DFT-PBEsol run on Ba3AlO (Pm-3m, #221) finished: lowest optical phonon frequency at Γ (imaginary shown as negative) = 30.41 cm-1